First-principles data

Formula; Symmetry; Case; Method; Remark; Result
ZnCd3Te2Se2; Cmm2; -; PBEsol; -; "direction-averaged hole mass m_h (harmonic mean) 0.159 m0; mixing enthalpy with respect to P-43m ZnCd3Te4 and P-43m ZnCd3Se4 15.87 meV/atom"
Al2TaNbO8; Cmmm; -; mBJ; -; direction-averaged hole mass m_h (harmonic mean) 1.879 m0
W2MoS3Se3; Cm; -; PBE+D3(BJ); -; direction-averaged hole mass m_h (harmonic mean) 0.788 m0
2H-WSSe; -; nanosheet, 1-layer-thick film; rev-vdW-DF2; -; direction-averaged hole mass m_h (harmonic mean) 0.475 m0
Ga3Se2S; Cm; -; PBE+D3(BJ); -; direction-averaged hole mass m_h (harmonic mean) 0.270 m0
Hf2ZrSnO8; I-42m; -; PBE+D3(BJ); -; "direction-averaged hole mass m_h (harmonic mean) 1.549 m0; highest Γ-point phonon frequency of the simulation cell 692.1 cm⁻¹"
Pb2Al3GaO8; P1; -; PBEsol; doubtful; direction-averaged hole mass m_h (harmonic mean) 1.609 m0
NaNCO; Cm; -; optB88-vdW; -; direction-averaged hole mass m_h (harmonic mean) 2.463 m0
3R-WS2; R3m; sheet, 3 layers; PBE+D3(BJ); -; direction-averaged hole mass m_h (harmonic mean) 0.694 m0
SnSi11; C2; -; LDA; doubtful: it relaxed to a cell whose proportions differ from the given one's by over 8%; direction-averaged hole mass m_h (harmonic mean) 0.211 m0
gamma-P3N5; -; -; AM05; doubtful; direction-averaged hole mass m_h (harmonic mean) 0.998 m0
Sc4AlInN6; C2/m; -; mBJ; -; direction-averaged hole mass m_h (harmonic mean) 0.638 m0